First-principles data

With DD-r2SCAN, we obtain for the v_Ga–Cd_Ga complex in wurtzite GaN [P63mc] (total spin moment of 2 μB in the 0 charge state and 3 μB in the -1 charge state, with a metastable structure in the 0 charge state) (remark: the same atoms are lower as another defect; may be a broken-symmetry spin state; the spin is unsure) a configuration coordinate displacement ΔQ for the 0/-1 transition of 1.80 amu^½ Å and a max. atomic displacement, 0/-1 of 0.17 Å.

Calculations on substitutional N on the O site near the Si3N4 surface covered with SiO2 (5.2 Å into the amorphous SiO2 from interface 2, at a site bonded to 2 Si, Fermi level at the VBM of amorphous Si3N4, against N2 molecules and O2 molecules) with r²SCAN (remark: one site in one model; not checked against measurements) yield an E_f (q = +1) of 7.08 eV and an E_f (q = 0) of 5.23 eV.

Calculations on a W atom (in C10H24N3O3W; bonded to 3 N, and to O of the surface) of the adsorbed product of the step O-W(NtBu)2(NMe2)* + O3 → O-W(NtBu)2(NMeCH2-OOOH)* (earlier: W(NtBu)2(NMe2)2 binds at O-H and loses NMe2 as HNMe2) on α-cristobalite SiO2(101) with 4.9 single silanols per nm² (coverage 0.61 per nm²) with r2SCAN ΔSCF on r2SCAN+rVV10 geometries (remark: not checked against measurements; the product may have lower forms; less sure for a transition metal in a compound) yield a core-level W 4f7/2 binding-energy shift (relative to W bonded to 4 N in gaseous W(NtBu)2(NMe2)2) of 1.17 eV, an initial-state part of the W 4f7/2 shift (relative to W bonded to 4 N in gaseous W(NtBu)2(NMe2)2) of 1.65 eV and a final-state (screening) part of the W 4f7/2 shift (relative to W bonded to 4 N in gaseous W(NtBu)2(NMe2)2) of -0.48 eV.

With rev-vdW-DF2, we obtain for adsorbed BH2 on Mo(110) with preadsorbed N(CH3)2 at 2.7 per nm² (1.12 nm² of surface per periodic cell) a q_Bader(ads) of -0.75 e, an adsorption-induced work function change of -0.03 eV and a highest unscaled harmonic adsorbate frequency ω_max of 2257 1/cm.

With G0W0@ωB97X-D3(BJ)//ωB97X-D3(BJ), we obtain for gaseous NbCl5(NHMe2) (name: pentachloro(dimethylamine)niobium) (remark: not checked against measurements) a vertical ionization energy from occupied level 13 (counted from the HOMO, degenerate levels as one) of 16.3 eV, a vertical ionization energy from occupied level 14 (counted from the HOMO, degenerate levels as one) of 17.0 eV, a vertical ionization energy from occupied level 15 (counted from the HOMO, degenerate levels as one) of 18.0 eV, a vertical ionization energy from occupied level 16 (counted from the HOMO, degenerate levels as one) of 22.2 eV, a vertical ionization energy from occupied level 17 (counted from the HOMO, degenerate levels as one) of 23.9 eV and a vertical ionization energy from occupied level 18 (counted from the HOMO, degenerate levels as one) of 24.5 eV.

Calculations on the gas-phase protolysis Cu(P(CH3)3)Cp + CH3OH → Cu(P(CH3)3)(CH3O) + CpH with transition-state theory with Eckart tunneling on ωB97M-V//ωB97X-D3(BJ) (remark: this method missed its lab check on rates) yield a log10(k_∞/k_coll) at 100 °C of -14.4, a log10(k_∞/k_coll) at 200 °C of -12.6, a log10(k_∞/k_coll) at 300 °C of -11.3 and a log10(k_∞/k_coll) at 400 °C of -10.4.

Calculations on a Zn atom (bonded to 4 O; 3.35 Å from the defect) at interstitial H (charge -1; as a hydroxyl; nearest metals Ga at 2.5 Å, Ga at 2.6 Å, Zn at 2.6 Å, Zn at 2.9 Å and Zn at 3.4 Å) in gallium zinc oxide (amorphous, 1 Ga per 1 Zn) with LAK on r2SCAN geometries (remark: such values missed their lab check; a learned potential made the glass; metals trap two of the electrons; includes a lasting rearrangement of the glass) yield a C_Q (e²qQ/h) of ⁶⁷Zn of -10.1 MHz.

Calculations on gaseous CdMe (name: methylcadmium) with binary-encounter-Bethe (BEB) theory on G0W0 levels//ωB97X-D3(BJ) (remark: not checked against measurements) yield a total electron impact ionisation cross-section at 8 eV of 0.196 Å², a total electron impact ionisation cross-section at 10 eV of 0.639 Å², a total electron impact ionisation cross-section at 12 eV of 1.25 Å², a total electron impact ionisation cross-section at 15 eV of 2.22 Å², a total electron impact ionisation cross-section at 20 eV of 3.94 Å² and a total electron impact ionisation cross-section at 30 eV of 6.44 Å².

With r2SCAN+rVV10//rev-vdW-DF2, we obtain for the reaction Al(CH3)3* → Al(CH3)2* + CH3* on Al-terminated γ-TiAl(110) precovered with 8.8 CH3 per nm² (1.37 nm² of surface per periodic cell) (remark: the same calculation in rev-vdW-DF2 missed its lab check on clean surfaces' barriers; the layer has a lower arrangement that the search missed; the saddle has no imaginary mode on a rigid slab; the surface itself rearranges; the layer rearranges into a higher form than its reference, and a lower one may exist; the search may have missed a lower arrangement of the layer; may include a further rebuilding of the surface; the layer is metastable; the slab's lower magnetic state isn't used; it binds differently on the clean surface) a TS energy shift, covered minus clean surface, gas-referenced of 2.17 eV.

Calculations on gaseous WI (name: tungsten monoiodide) with G0W0@ωB97X-D3(BJ)//ωB97X-D3(BJ) (remark: not checked against measurements) yield a vertical ionization energy from occupied level 7 (counted from the HOMO, degenerate levels as one) of 11.2 eV and a vertical ionization energy from occupied level 8 (counted from the HOMO, degenerate levels as one) of 20.3 eV.

With optB88-vdW//rev-vdW-DF2, we obtain for the reaction Rh(CH2CHCH2)* + H* → Rh* + CH3CHCH2* on Rh(100) (remark: this method puts whole depositions too far uphill) a surface reaction energy ΔE, each adsorbate in its own cell of 0.26 eV.

Calculations on the reaction Si-CH3 + HBr → Si-Br + CH4 of one molecule with one Si-CH3 bond in methyl-terminated OSG (SiCOH) with Me/Si ≈ 0.33 (Si30C10O55H30 cell) (representative scissile bond of 1.83 Å, attacked Si center bearing 3 O and 1 C, departing C bearing 3 H and 1 Si, angled 110°, 110° and 112° from that bond) with r2SCAN+rVV10 (remark: this method missed its lab check on reaction energies; the glass is a bond-switching model) yield a reaction free energy (25 °C, 1 bar of each gas, by-product in the gas phase) of -0.82 eV, a reaction free energy (400 °C, 1 bar of each gas, by-product in the gas phase) of -0.77 eV and a reaction free energy (900 °C, 1 bar of each gas, by-product in the gas phase) of -0.69 eV.

With r²SCAN, we obtain for a free-standing 3.95 nm thick (110) film of Ir [Fm-3m] (29-monolayer film, J ∥ [1-10], 300 K) (remark: not checked against measurements; a lower magnetic state may have been missed) a conductance per unit width in the ballistic limit (Fermi energy shifted by -0.2 eV) of 77.2 G₀/nm, a conductance per unit width in the ballistic limit (Fermi energy shifted by -0.1 eV) of 77.4 G₀/nm, a conductance per unit width in the ballistic limit (Fermi energy shifted by +0.1 eV) of 81.6 G₀/nm and a conductance per unit width in the ballistic limit (Fermi energy shifted by +0.2 eV) of 83.7 G₀/nm.

With DD-r2SCAN, we obtain for the F_i–Cl_O complex in monoclinic O2Zr [P21/c] (lowest-energy structure taken separately for each charge) (remark: not checked against measurements) a (-/0) charge transition level above the VBM of 5.45 eV, a ∂(ε(0/-1) − E_VBM)/∂P of 22 meV/GPa and a pressure coefficient of the (0/-1) transition level relative to the conduction band, as depth below the CBM of -20 meV/GPa.

With r2SCAN ΔSCF on HSE06 geometries, we obtain for an added Si atom (bonded to 4 Si at 2.15 to 2.16 Å; 6.8 Å into the 4H-SiC from the interface) at Si on C's site (charge 0; 6.8 Å into the 4H-SiC from the interface) in a stack of SiO2 on 4H-SiC(11-20) (remark: atoms' shifts narrowly missed their lab check; one small model of the interface; the frozen core made Si's shifts 12% too large in test molecules) a shift in the silicon 2p core-electron binding energy from its mean inside the pristine 4H-SiC of -3.13 eV.

Calculations on the reaction Zn(C2H5)2(g) → ZnC2H5* + C2H5* (dissociative adsorption; ZnC2H5 goes to the Sb atom and C2H5 to the In atom) at two bonded surface atoms (bare In and bare Sb) on clean (110) surface of InSb (cell cross-section 1.80 nm² parallel to the surface) with transition-state theory on r2SCAN+rVV10 (remark: this method missed its lab check on barriers) yield a log10 k (s⁻¹) for barrier crossing from the adsorbed state, 300 °C of 7.9, a log10 k (s⁻¹) for barrier crossing from the adsorbed state, 400 °C of 8.6 and a log10 k (s⁻¹) for barrier crossing from the adsorbed state, 500 °C of 9.0.